Computed values

crystal & symmetry & system & theory & remark & result \\
\hline
cubic InNiSb & F-43m & point defect V_{In}^0, 24-atom supercell & DFT-PBEsol & doubtful & DOS within ~0.4 eV of EF 0.428 states/eV per atom \\
cubic Nb3Ni & Pm-3n & point defect V_{Ni}^0, 32-atom supercell & DFT-PBEsol & - & DOS within ~0.4 eV of EF 1.147 states/eV per atom \\
cubic Ta3In & Pm-3n & point defect Ag_{In}, sublattice concentration 1/8 & hybrid DFT (HSE06) & - & DOS within ~0.4 eV of EF 0.914 states/eV per atom \\
monoclinic Hf4NbC5 & C2/m & point defect Ti_{Hf} (site 1 of 2), sublattice concentration 1/12 & hybrid DFT (HSE06) & - & DOS within ~0.4 eV of EF 0.161 states/eV per atom \\
tetragonal Sr4PtAg & P4/mmm & - & r²SCAN+SOC & - & DOS within ~0.4 eV of EF 0.650 states/eV per atom \\
MnNi2Al4 & R-3m & Ag substituting for Ni, 1 in 8 & HISS & doubtful: the cells may be in different spin or electronic states, so their differences needn't come from the stated change & DOS within ~0.4 eV of EF 0.192 states/eV per atom; spin polarisation near the Fermi level 15.35 %; net spin magnetisation per cell 10.91 μ_B \\
monoclinic In7As2Sb5 & C2/m & - & hybrid DFT (HSE06) & - & DOS within ~0.4 eV of EF 0.474 states/eV per atom \\
Sc5N4 & R-3m & neutral Sc vacancy (site 1 of 3), 36-atom cell & hybrid DFT (HSE06) & - & DOS within ~0.4 eV of EF 0.227 states/eV per atom \\
rhombohedral Co2Sb3 & R-3c & point defect N_{i}^0, 30-atom supercell & DFT (r2SCAN) & doubtful: the average over energy may be far from the value at the Fermi level itself, and can even change the other way & DOS within ~0.4 eV of EF 0.601 states/eV per atom \\
orthorhombic Ba2CuGeSi2 & Fmmm & point defect V_{Ba}^0 (next to 2 Cu, 2 Ge and 8 Si), 24-atom supercell & r²SCAN+SOC & - & DOS within ~0.4 eV of EF 0.389 states/eV per atom \\
NbFe2Pd & P4/mmm & neutral Nb-on-Fe antisite, 32-atom cell & DFT (r2SCAN) & - & DOS within ~0.4 eV of EF 0.667 states/eV per atom; spin polarisation near the Fermi level -61.98 %; net spin magnetisation per cell 25.1 μ_B; highest spin magnetic moment among all atomic sites 2.569 μ_B \\
SrAg4Zn & P3m1 & - & MS0 & - & DOS within ~0.4 eV of EF 0.388 states/eV per atom \\
tetragonal Pd3NiSe4 & P42/m & point defect Ni_{i}^0, 32-atom supercell & hybrid DFT (HSE06) & doubtful: the average over energy may be far from the value at the Fermi level itself, and can even change the other way & DOS within ~0.4 eV of EF 0.104 states/eV per atom \\
triclinic Au2Cu13 & P-1 & point defect Li_{Au}, sublattice concentration 1/4 & r²SCAN+SOC & - & DOS within ~0.4 eV of EF 0.286 states/eV per atom \\
BaMgAg & Fmmm & - & vdW-DF3-opt2 & - & DOS within ~0.4 eV of EF 0.767 states/eV per atom \\
hexagonal Ti3TaC2 & P63/mmc & point defect N_{C}, sublattice concentration 1/16 & r²SCAN+SOC & - & DOS within ~0.4 eV of EF 0.587 states/eV per atom \\
tetragonal Ni15In4Sn & P4/mmm & point defect Ga_{In} (site 2 of 2), doped with 25% gallium & DFT (r2SCAN) & - & DOS within ~0.4 eV of EF 0.710 states/eV per atom; spin polarisation near the Fermi level -47.47 %; net spin magnetisation per cell 4.008 μ_B; highest spin magnetic moment among all atomic sites 0.461 μ_B \\
HfTiSi4 & Pmma & neutral Si-on-Ti antisite, 48-atom cell & r²SCAN+D3(BJ)-ATM & - & DOS within ~0.4 eV of EF 0.244 states/eV per atom \\
monoclinic In7As5Sb2 & C2/m & - & DFT-PBEsol & - & DOS within ~0.4 eV of EF 0.516 states/eV per atom \\
triclinic Zr3S & P1 & - & DFT (LDA) & - & DOS within ~0.4 eV of EF 0.827 states/eV per atom \\
rhombohedral Sr2Ca2La4In7Sn & R-3m & dopants far apart & r²SCAN+SOC & - & DOS within ~0.4 eV of EF 0.588 states/eV per atom \\
monoclinic Y3Zn4Ga4 & C2/m & - & hybrid DFT (HSE06) & - & DOS within ~0.4 eV of EF 0.199 states/eV per atom \\
orthorhombic Nb12Pd3In & Pmmm & point defect V_{Nb}^0 (site 5 of 5), 32-atom supercell & mBEEF & - & DOS within ~0.4 eV of EF 0.993 states/eV per atom \\
hexagonal Nb2PtGa3 & P63/mmc & point defect V_{Nb}^0, 36-atom supercell & r²SCAN+rVV10 & - & DOS within ~0.4 eV of EF 0.403 states/eV per atom \\